Simulation summary

Formula & Symmetry & Theory & Lattice constant a [Å] & Lattice constant b [Å] & Lattice constant c [Å] & Density [g/cm³] & Mean distance to the nearest neighbour [Å] & Β of the conventional cell [°] \\
\hline
Zr3WGe3Si5 & P2 & PBE & 5.059 & 8.688 & 5.139 & 6.886 & 2.649 & 119.4 \\